Formula  Space group  System  Method  Result
cubic AuMgCuZn  F-43m  -  DFT (PBEsol)  resistivity times mean free path, ρλ (mean over directions) 8.446 10⁻¹⁶ Ω m²
tetragonal ordered RuNiGe0.5Si0.5  P4mm  keeping the Pt2Ni2GeSi lattice  DFT (PBEsol)  resistivity times mean free path, ρλ (mean over directions) 10.32 10⁻¹⁶ Ω m²; resistivity times mean free path, ρλ (in the basal plane) 9.308 10⁻¹⁶ Ω m²; resistivity times mean free path, ρλ (along c) 13.18 10⁻¹⁶ Ω m²
tetragonal ZrIr2Pd  P4/mmm  -  DFT (PBEsol)  resistivity times mean free path, ρλ (mean over directions) 9.166 10⁻¹⁶ Ω m²; resistivity times mean free path, ρλ (in the basal plane) 8.360 10⁻¹⁶ Ω m²; resistivity times mean free path, ρλ (along c) 11.36 10⁻¹⁶ Ω m²; Poisson's ratio (Hill average) 0.272; longitudinal speed of sound in a polycrystal 5.339 km/s; transverse speed of sound in a polycrystal 2.989 km/s
tetragonal RuRh3  I4/mmm  -  DFT (PBEsol)  resistivity times mean free path, ρλ (mean over directions) 3.891 10⁻¹⁶ Ω m²; resistivity times mean free path, ρλ (in the basal plane) 3.764 10⁻¹⁶ Ω m²; resistivity times mean free path, ρλ (along c) 4.173 10⁻¹⁶ Ω m²; Poisson's ratio (Hill average) 0.243; longitudinal speed of sound in a polycrystal 6.688 km/s; transverse speed of sound in a polycrystal 3.898 km/s